First-principles data

At the r2SCAN+rVV10 level, MoNi2Cu in P4/mmm shows a DOS within ~0.4 eV of EF of 0.763 states/eV per atom.
At the r2SCAN level, Ta3W2Mo2 in Fmmm shows a DOS within ~0.4 eV of EF of 0.610 states/eV per atom.
At the SOGGA level, Mo1 S6 Se2 Ta3 in Imm2 shows a DOS within ~0.4 eV of EF of 0.537 states/eV per atom.
At the vdW-DF level, B2 C1 La1 in R3̄m shows a DOS within ~0.4 eV of EF of 0.300 states/eV per atom.
According to OFR2, Cr₃Sn intermetallic in Pm3̄n has a DOS within ~0.4 eV of EF of 0.958 states/eV per atom.
At the vdW-DF level, C1 Hf2 N5 Nb4 in P3m1 shows a DOS within ~0.4 eV of EF of 0.322 states/eV per atom.
At the r2SCAN+SOC level, Bi substituting for Mo in MoN in P3m1 (1 in 18) shows a DOS within ~0.4 eV of EF of 0.526 states/eV per atom.
According to r2SCAN, Hf1 Nb1 Si2 Ta1 W1 in Cm has a DOS within ~0.4 eV of EF of 0.587 states/eV per atom, a G_VRH of 114.6 GPa, a Young's modulus (Voigt–Reuss–Hill average) of 291.2 GPa, a formation energy referenced to the Fmm2 phases of HfTa₂WSi₂ and HfNb₂WSi₂ of -0.607 meV atom⁻¹, a Hill-averaged Poisson ratio of 0.270 and an aggregate compressional wave velocity VP of 5.546 km/s.
According to PBEsol, ordered TiSi₀.₅Ge₁.₅ in Pm (remark: doubtful: the average over energy may be far from the value at the Fermi level itself, and can even change the other way) has a DOS within ~0.4 eV of EF of 0.345 states/eV per atom.
At the HSE06 level, a substitutional indium impurity at the magnesium site (InMg) in MgMoPt₆ intermetallic in P4/mmm (1/4 substitution) shows a DOS within ~0.4 eV of EF of 0.472 states/eV per atom.
According to HSE06, a substitutional scandium impurity at the hafnium site (ScHf) in hafnium molybdenum germanide HfMoGe in P31m (1/9 substitution) has a DOS within ~0.4 eV of EF of 0.610 states/eV per atom.
According to PBEsol, a substitutional tin impurity at the platinum site (SnPt) in sodium platinum oxide NaPt₃O₄ in Pm3̄n (1/12 substitution) has a DOS within ~0.4 eV of EF of 0.165 states/eV per atom.